## SnH$_6$S$_2$Cl$_6$ [P321, no. 150], (0001) face
r2SCAN+rVV10 results
ionization energy: 7.3 eV